{"formula": "electron-impact ion-pair formation from gas-phase W(CO)₃(N₂) producing W(CO)₃⁻ and N₂⁺", "xc": "ωB97M-V//ωB97X-D3(BJ)", "remark": "not checked against measurements", "0 K thermochemical threshold energy [eV]": 15.23}
{"formula": "gas-phase ion-pair formation e⁻ + GeH2(thf) → GeH(thf)⁺ + H⁻ + e⁻", "case": "thf: tetrahydrofuran", "xc": "CCSD(T)//ωB97X-D3(BJ)", "remark": "not checked against measurements", "0 K thermochemical threshold energy [eV]": 8.13}
{"formula": "the gas-phase ion-pair formation e⁻ + Et2S → CH3CH2S⁻ + C2H5⁺ + e⁻", "case": "parent molecule: diethyl sulfide", "xc": "ωB97M-V//ωB97X-D3(BJ)", "remark": "not checked against measurements", "0 K thermochemical threshold energy [eV]": 9.16}
{"formula": "gas-phase dissociative ionization e⁻ + TiMe → Ti + CH3⁺ + 2 e⁻", "xc": "PBE0-D3(BJ)//ωB97X-D3(BJ)", "remark": "not checked against measurements; a ground state's spin is unsure", "0 K thermochemical threshold energy [eV]": 12.48}
{"formula": "reaction CF₃CF=CHF(g) + e⁻ → CF₃CCHF(g) + F⁺(g) + 2e⁻", "case": "parent molecule: (Z)-1,2,3,3,3-pentafluoropropene", "xc": "CCSD(T)//ωB97X-D3(BJ)", "0 K thermochemical threshold energy [eV]": 22.52}
{"formula": "electron-induced heterolytic cleavage TaCl₅(OH₂) → TaCl₄(OH₂)⁺ + Cl⁻ in the gas phase", "xc": "r2SCAN-D4//ωB97X-D3(BJ)", "remark": "not checked against measurements", "0 K thermochemical threshold energy [eV]": 6.92}
{"formula": "gas-phase dissociative electron attachment e⁻ + GeH2(tBu) → GeH2 + tBu⁻", "xc": "CCSD(T)//ωB97X-D3(BJ)", "remark": "not checked against measurements", "0 K thermochemical threshold energy [eV]": 1.88}
{"formula": "gas-phase dissociative electron attachment e⁻ + Zn(EtCp) → Zn + EtCp⁻", "xc": "PBE0-D3(BJ)//ωB97X-D3(BJ)", "remark": "not checked against measurements", "0 K thermochemical threshold energy [eV]": -1.01}
{"formula": "the gas-phase dissociative ionization e⁻ + V(SH) → V + SH⁺ + 2 e⁻", "xc": "r2SCAN-D4//ωB97X-D3(BJ)", "remark": "not checked against measurements; a ground state's spin is unsure", "0 K thermochemical threshold energy [eV]": 14.19}
{"formula": "gas-phase electron-impact dissociative ionization e + AlHF → AlH⁺ + F + 2e", "xc": "CCSD(T)//ωB97X-D3(BJ)", "remark": "not checked against measurements", "0 K thermochemical threshold energy [eV]": 13.56}
{"formula": "the gas-phase ion-pair formation e⁻ + SiF3(StBu) → SiF2(StBu)⁺ + F⁻ + e⁻", "xc": "r2SCAN-D4//ωB97X-D3(BJ)", "remark": "not checked against measurements", "0 K thermochemical threshold energy [eV]": 10.62}
{"formula": "gas-phase dissociative electron attachment e⁻ + SiMeF2 → SiF2 + CH3⁻", "xc": "PBE0-D3(BJ)//ωB97X-D3(BJ)", "remark": "not checked against measurements", "0 K thermochemical threshold energy [eV]": 2.02}
{"formula": "gas-phase electron-impact dissociative ionization e + PdOBr → PdO⁺ + Br + 2e", "xc": "r2SCAN-D4//ωB97X-D3(BJ)", "remark": "not checked against measurements", "0 K thermochemical threshold energy [eV]": 11.80}
{"formula": "gas-phase ion-pair formation e⁻ + Ru(C2Me2)(CO)3 → Ru(C2Me2)(CO)2⁻ + CO⁺ + e⁻", "case": "C2Me2: 2-butyne", "xc": "r2SCAN-D4//ωB97X-D3(BJ)", "remark": "not checked against measurements", "0 K thermochemical threshold energy [eV]": 14.14}
{"formula": "gas-phase dissociative ionization e⁻ + Me2CO → CH3CO + CH3⁺ + 2 e⁻", "case": "parent molecule: acetone", "xc": "PBE0-D3(BJ)//ωB97X-D3(BJ)", "0 K thermochemical threshold energy [eV]": 13.51}
{"formula": "the gas-phase dissociative ionization e⁻ + Al(OiPr)3 → Al(OiPr)2 + OiPr⁺ (rearranged) + 2 e⁻", "xc": "r2SCAN-D4//ωB97X-D3(BJ)", "remark": "not checked against measurements", "0 K thermochemical threshold energy [eV]": 10.41}
{"formula": "capture of a free electron by vapor-phase CH₃CHFCH₃ with dissociation to CH₃CHF⁻ + CH₃", "case": "parent molecule: 2-fluoropropane", "xc": "ωB97M-V//ωB97X-D3(BJ)", "remark": "not checked against measurements", "0 K thermochemical threshold energy [eV]": 3.81}
{"formula": "gas-phase dissociative ionization e⁻ + Sb(vinyl) → Sb + C2H3⁺ + 2 e⁻", "xc": "CCSD(T)//ωB97X-D3(BJ)", "remark": "not checked against measurements", "0 K thermochemical threshold energy [eV]": 11.00}
{"formula": "electron-induced heterolytic cleavage CaCl₂ → CaCl⁺ + Cl⁻ in the gas phase", "xc": "ωB97M-V//ωB97X-D3(BJ)", "remark": "not checked against measurements", "0 K thermochemical threshold energy [eV]": 7.32}
{"formula": "gas-phase dissociative ionization e⁻ + Mo(MeCp)(CO)2(NO) → Mo(MeCp)(CO)(NO) + CO⁺ + 2 e⁻", "xc": "B2GP-PLYP-D3(BJ)//ωB97X-D3(BJ)", "remark": "not checked against measurements", "0 K thermochemical threshold energy [eV]": 16.32}
{"formula": "gas-phase dissociative electron attachment e⁻ + CaMe2 → CaMe⁻ + CH3", "xc": "r2SCAN-D4//ωB97X-D3(BJ)", "remark": "not checked against measurements", "0 K thermochemical threshold energy [eV]": 1.17}
{"formula": "process e⁻ + GeH(OH)₂ → GeH(OH) + OH⁻ (dissociative attachment, gas phase)", "xc": "ωB97M-V//ωB97X-D3(BJ)", "remark": "not checked against measurements", "0 K thermochemical threshold energy [eV]": 0.97}
{"formula": "the gas-phase dissociative ionization e⁻ + CF3OCF3 → CF3O + CF3⁺ + 2 e⁻", "case": "parent molecule: bis(trifluoromethyl) ether", "xc": "B2GP-PLYP-D3(BJ)//ωB97X-D3(BJ)", "remark": "this method's mean absolute error is over its lab check's limit", "0 K thermochemical threshold energy [eV]": 13.50}
{"formula": "electron ionization of gaseous Rh(CO)(N₂) with neutral loss of Rh(CO) to leave N₂⁺ and 2 free electrons", "xc": "PBE0-D3(BJ)//ωB97X-D3(BJ)", "remark": "not checked against measurements", "0 K thermochemical threshold energy [eV]": 16.60}